formula & symmetry & functional & remark & LuY2Fe9–LuY2Co9 mixing energy (R-3m endmembers as reference) [meV/atom] \\
\hline
rhombohedral Co8FeLuY2 & R3m, no. 160 & N12 & doubtful: it includes the strain energy of another functional's geometry & -16.50 \\